* C<sub>8</sub>H<sub>8</sub>O<sub>2</sub> (P-1): r2SCAN+rVV10 elastic stiffness C44 21.5 GPa, elastic stiffness C55 8.2 GPa, elastic stiffness C66 7.7 GPa, elastic stiffness C14 0.4 GPa, elastic stiffness C15 1.5 GPa, elastic stiffness C16 1.1 GPa